First-principles data

When Ge_Si (site 3 of 4) in Ir3RhSi4 (space group No. 6) (1 out of 16) is calculated with r2SCAN+SOC, the DOS near EF (about ±0.4 eV) is 0.349 states/eV per atom.
We ran GGA-PBEsol on Ta substituting for Hf (site 2 of 2) in a sheet of Hf3Ti2Se10 (1 in 6) and found that its cell parameter a is 3.587 Å, its b lattice parameter is 15.62 Å, its vertical distance between the top and bottom atoms is 3.254 Å, its ⟨d⟩ from the doped site to its 6 NNs is 2.586 Å and its relative change in area per atom is -1.678 %.
When CoAu2In2 (space group No. 156) is calculated with HISS (remark: doubtful), the M_tot per cell is 12.04 Bohr magnetons.
When ScZr2Zn3 (space group No. 123) is calculated with PET-MAD-S 1.6 (machine-learned potential), the average volume per atom is 18.4 Å^3/atom.
We ran r²SCAN on Nb_In in 3R-CuInO2 (14.3% Nb doping) (remark: doubtful: the moment doesn't fit the electron count, so bands are partly filled on this k-mesh) and found that its M_tot per cell is 0.888 Bohr magnetons and its max. atomic spin moment ms is 0.728 Bohr magnetons.
We ran r²SCAN on the (010) surface of HfZr3N2 (space group Amm2) (7.6 Å film) and found that its γ_surf is 2.20 J m-2.
We ran r2SCAN+rVV10 on the NiAu4Cu5(110) surface (space group No. 123) (6.2 Å thick) and found that its E_vac − EF is 5.02 eV.
We ran HSE on Sn_Si^{0} (site 2 of 7) in GeSi7C7Sn (space group No. 8) (48 atoms/cell) and found that its DOS near EF (about ±0.4 eV) is 0.065 states/eV per atom.
We ran r²SCAN on a sheet of MnPdTe2 (space group R3m) (3 layers) (remark: doubtful) and found that its E_vac − EF is 4.98 eV.
We ran MACE-MPA-0 (machine-learned potential) on the (001) surface of Sc2MoO6 (space group P42/mnm) (13.9 Å film) and found that its γ_surf is 1.18 J m-2.
We ran BEEF-vdW on V_Ga^{0} in YCu3Ga2 (space group No. 65) (36 atoms/cell) and found that its DOS near EF (about ±0.4 eV) is 0.411 states/eV per atom.
We ran HSE06+D3 on a sheet of HfZr2TiS8 (space group Pm) (1 layer) and found that its calculated lowest direct bandgap is 1.577 eV.
We ran TASK on Ga2SiTe (space group No. 122) (remark: doubtful) and found that its electron effective mass m* is 0.18 m_e.
When Co2Al3 (space group I4/mmm) is calculated with r²SCAN, the DOS near EF (about ±0.4 eV) is 0.267 states/eV per atom, the spin polarization near the Fermi level is 46.32 % and the max. atomic spin moment ms is 0.767 Bohr magnetons.
We ran PET-OMAD-S (machine-learned potential) on Mg4Te3S (space group Cm) and found that its bulk modulus is 38 GPa.
When V_N^{0} (site 2 of 2) in TaWN (space group No. 157) (27 atoms/cell) is calculated with GGA-PBEsol, the DOS near EF (about ±0.4 eV) is 0.531 states/eV per atom.
We ran HISS on Ba3Sr2CaPd3Ag3 (space group No. 5) and found that its average volume per atom is 31.7 Å^3/atom.
When the Zr8Si(001) surface (space group No. 139) (4.2 Å thick) is calculated with PET-OMat-S (machine-learned potential), the γ_surf is 1.25 J m-2.
When Sb substituting for Se in Cs2AgNbSe4 (space group C2/c) (1 in 16) is calculated with GGA-PBEsol, the M_tot per cell is 1 Bohr magnetons and the max. atomic spin moment ms is 0.282 Bohr magnetons.
We ran r2SCAN+D3(BJ) on O_i^{0} in In8Te3Se4S (space group No. 6) (32 atoms/cell) and found that its maximum displacement of a host atom from its unrelaxed position is 0.490 Å.
When a (110) film of Pd3Te (about 14 Å thick, with Zr for the outermost Pd) is calculated with MS-B86bl (remark: doubtful: the cells may differ in a second way, such as a distortion that only some of them made, so their differences needn't come from the stated change), the DOS near EF (about ±0.2 eV) is 0.498 states/eV per atom.
When Ni_Co in Ti2MnRh2CoAl2 (space group No. 115) (1 out of 4) is calculated with HSE, the substitution energy is -0.18 eV.
We ran SevenNet-0 (machine-learned potential) on BaCaRu3O10 (space group No. 8) and found that its formation energy is -1.47 eV atom⁻¹.
We ran GAM on a neutral vanadium-on-strontium antisite in SrAlVO5 (space group No. 15) (32-atom supercell, referenced to the pure elements) (remark: doubtful: it includes the strain energy of another functional's geometry) and found that its ΔEf is 3.46 eV.
We ran r²SCAN on O_i^{0} in HfZr6N7 (space group No. 12) (28 atoms/cell) and found that its maximum displacement of a host atom from its unrelaxed position is 0.296 Å.
We ran r²SCAN on Zn3GaAlN4 (space group No. 9) and found that its cell parameter a is 14.27 Å, its b lattice parameter is 6.442 Å and its cell length c is 5.643 Å.
When YRu2AsP (space group No. 42) is calculated with r²SCAN, the cell parameter a is 5.781 Å, the b lattice parameter is 5.786 Å, the cell length c is 9.872 Å, the mass density is 7.984 g/cm³, the average nearest-neighbor distance ⟨dNN⟩ is 2.503 Å and the average bond length from Ru to its 4 closest atoms is 2.378 Å.
We ran DFT-LDA on In_As^{0} (site 1 of 5) in In2Ga2BAs5 (space group No. 8) (50-atom supercell, referenced to the pure elements) (remark: doubtful: it includes the strain energy of another functional's geometry) and found that its ΔEf is 1.19 eV.
We ran GAM on ordered HfTe1.5Se0.5 (space group No. 6) and found that its calculated band gap Eg is 0.00 eV.
We ran PET-MAD-S 1.6+D3(BJ) (machine-learned potential) on CdAt2 (space group No. 166) and found that its average volume per atom is 37.5 Å^3/atom.
When a neutral Hf vacancy (site 3 of 3) in Hf3ZrC2N2 (space group R3m) (32-atom cell, from the pure elements) is calculated with BLYP (remark: doubtful: it includes the strain energy of another functional's geometry), the ΔEf is 4.44 eV.
When CaLa2RuO6 (space group No. 14) is calculated with EV93, the calculated maximum gap around the Fermi energy is 1.432 eV and the calculated gap between the highest occupied and lowest unoccupied levels is 0.249 eV.